Computed values

InGaZnO₄ [P2/m], Ga vacancy, Ga and Zn ordered in rows, charge -2, spin 1/2, about Cs symmetry, nucleus: O with 2 Ga at 1.91 Å and 1 Zn at 1.99 Å, 2.59 Å from the atom with the most spin, mean of 2 alike by r2SCAN on HSE06 geometries (remark: this charge is never the stable one; a lower, rearranged state exists; the state is in doubt) -> ¹⁷O nuclear quadrupole coupling e²Qq/h 4.60 MHz, Voronoi spin population of the atom 0.045 electrons